1. GdNO2Si (P63/mcm, no. 193): PBE+U ΔHf -1.80 eV per atom
2. Mo2CB (R-3m): r2SCAN ΔHf -0.05 eV per atom
3. Hf5N8Si (F-43m, no. 216): PBEsol (remark: doubtful: it includes the strain energy of another functional's geometry) ΔHf -1.59 eV per atom
4. AlInO3 (Imma, no. 74): MACE-MPA-0 (machine-learned potential) ΔHf -2.36 eV per atom
5. Bi2Se3, 2D sheet: SCAN ΔHf -0.30 eV per atom
6. Sn4ZrSe10 (P-3m1): PBE+D3(BJ) ΔHf -0.57 eV per atom
7. Mo2ReS5Se, 2D sheet: PET-OMat-S (machine-learned potential) ΔHf -0.70 eV per atom
8. Al2GaInO6 (R3, no. 146): SCAN (remark: doubtful: it includes the strain energy of another functional's geometry) ΔHf -2.65 eV per atom